DFT results

According to DFT-PBEsol, ordered Ba0.75Sr0.25O2 (Imm2, orthorhombic) has a bulk elastic modulus of 48 GPa.
At the DFT-PBEsol level, NbRu2Ni (P4/mmm) shows a bulk elastic modulus of 276 GPa.
According to DFT-PBEsol, Ca2SbI (R-3m, rhombohedral) has a bulk elastic modulus of 28 GPa.
According to EAM (force field), Ti4CuAl3 (P3m1, trigonal) has a bulk elastic modulus of 80 GPa.
According to rVV10, Mo2TiSe6 (C2/m) has a bulk elastic modulus of 42 GPa.
At the PET-OMAD-S (machine-learned potential) level, Sr3CaHg8 (Cm) shows a bulk elastic modulus of 39 GPa.
At the DFT (LDA) level, ScVB4 (P6/mmm, hexagonal) shows a bulk elastic modulus of 257 GPa.
According to DFT-PBEsol, TiNbCu (P4/nmm, tetragonal) has a bulk elastic modulus of 153 GPa.